Simulation summary

W3Te4S2 [P3m1] / r2SCAN+rVV10 / total DOS at the Fermi energy calculated with SOC 0.07 per eV per atom
SnCo2Sc5 [I4/mcm] / DFT (r2SCAN) / total DOS at the Fermi energy calculated with SOC 0.63 per eV per atom
ZnAuTa4C2 [P-6m2] / DFT (r2SCAN) / total DOS at the Fermi energy calculated with SOC 0.43 per eV per atom
HfZr6Zn2 [P-1] / DFT (r2SCAN) / total DOS at the Fermi energy calculated with SOC 1.02 per eV per atom / cohesive energy with SOC 4.76 eV atom⁻¹
Ti11Ir4Ga9 [Cmmm] / DFT (r2SCAN) / total DOS at the Fermi energy calculated with SOC 0.38 per eV per atom
Zn2AuAg2 [Immm] / DFT (r2SCAN) / total DOS at the Fermi energy calculated with SOC 0.25 per eV per atom
AuV2C [R-3m] / DFT (r2SCAN) / total DOS at the Fermi energy calculated with SOC 0.54 per eV per atom
HfCuSi [P4/nmm] / DFT (r2SCAN) / total DOS at the Fermi energy calculated with SOC 0.31 per eV per atom / cohesive energy with SOC 5.50 eV atom⁻¹
WPd2Au [P4/mmm] / DFT (r2SCAN) / total DOS at the Fermi energy calculated with SOC 0.49 per eV per atom
Ni12CrSb3 [P4/mmm] / DFT (r2SCAN) / total DOS at the Fermi energy calculated with SOC 0.71 per eV per atom
Sn3SrBa4O12 [Im-3m] / DFT (r2SCAN) / total DOS at the Fermi energy calculated with SOC 0.53 per eV per atom
Os4Ho3Ge13 [Pm-3n] / DFT (r2SCAN) / total DOS at the Fermi energy calculated with SOC 0.35 per eV per atom
SnBaSb [P4/nmm] / r2SCAN+rVV10 / total DOS at the Fermi energy calculated with SOC 0.43 per eV per atom
ScWB4 [P6/mmm] / DFT (r2SCAN) / total DOS at the Fermi energy calculated with SOC 0.27 per eV per atom / cohesive energy with SOC 6.68 eV atom⁻¹
Pt9CoNb2 [P4/mmm] / DFT (r2SCAN) / total DOS at the Fermi energy calculated with SOC 0.33 per eV per atom / cohesive energy with SOC 5.80 eV atom⁻¹
Rh3PtB [C2/m] / DFT (r2SCAN) / total DOS at the Fermi energy calculated with SOC 1.02 per eV per atom / cohesive energy with SOC 5.57 eV atom⁻¹